We ran r²SCAN+rVV10 on pseudomorphic Ti on bare TiN(111), ending in Ti and found that its lattice mismatch strain with respect to the film's own hcp (0001) (positive for a film in tension) is 2.0 %. We ran r²SCAN+rVV10 on a pseudomorphic Rh overlayer on Au(110) and found that its film strain from lattice mismatch, own FCC (110) reference (+ = tensile, − = compressive) is 8.2 %. We ran r²SCAN+rVV10 on pseudomorphic Hf on 1L-WSe2 and found that its lattice mismatch strain with respect to the film's own hcp (0001) (positive for a film in tension) is 3.6 %. When pseudomorphic Cu on bare TiN(111), ending in Ti is calculated with r²SCAN+rVV10, the film strain from lattice mismatch, own FCC (111) reference (+ = tensile, − = compressive) is 18.6 %. We ran r²SCAN+rVV10 on pseudomorphic Co on clean TaC(100) and found that its biaxial strain ε vs. bcc (100) at equal volume per atom (tensile > 0) is 14.0 %. We ran r²SCAN+rVV10 on a pseudomorphic Ir overlayer on Os(0001) and found that its film strain from lattice mismatch, own FCC (111) reference (+ = tensile, − = compressive) is 0.7 %. We ran r²SCAN+rVV10 on pseudomorphic Ta on bare MgO(100) and found that its lattice misfit of the film to the substrate, relative to the film's own bcc (100) (positive = film under tensile strain) is -10.0 % and its biaxial strain ε vs. fcc (100) at equal volume per atom (tensile > 0) is 1.1 %. We ran r²SCAN+rVV10 on a pseudomorphic Pd overlayer on Cu(100) and found that its film strain from lattice mismatch, own FCC (100) reference (+ = tensile, − = compressive) is -8.5 %. We ran r²SCAN+rVV10 on a pseudomorphic Ti overlayer on Rh(100) and found that its biaxial strain ε vs. fcc (100) at equal volume per atom (tensile > 0) is -7.5 %. When a pseudomorphic Au overlayer on V(100) is calculated with r²SCAN+rVV10, the film strain from lattice mismatch, own FCC (100) reference (+ = tensile, − = compressive) is 2.6 %. We ran r²SCAN+rVV10 on a pseudomorphic Re overlayer on Cu(111) and found that its lattice mismatch strain with respect to the film's own hcp (0001) (positive for a film in tension) is -8.5 %. When pseudomorphic Al on Ir(100) is calculated with r²SCAN+rVV10, the film strain from lattice mismatch, own FCC (100) reference (+ = tensile, − = compressive) is -3.9 %. We ran r²SCAN+rVV10 on a pseudomorphic Ni overlayer on Os(0001) and found that its film strain from lattice mismatch, own FCC (111) reference (+ = tensile, − = compressive) is 11.4 %. We ran r²SCAN+rVV10 on a pseudomorphic Pt overlayer on Mg(0001) and found that its film strain from lattice mismatch, own FCC (111) reference (+ = tensile, − = compressive) is 14.4 %. We ran r²SCAN+rVV10 on pseudomorphic Re on Ag(111) and found that its lattice mismatch strain with respect to the film's own hcp (0001) (positive for a film in tension) is 4.8 %.